Calculated properties

Calculations on one In atom on free-standing graphene with a divacancy with RPBE on r2SCAN+rVV10 geometries (remark: not checked against measurements; leaving the opening costs more) yield a barrier to pass through the sheet from its deepest site of 0.53 eV.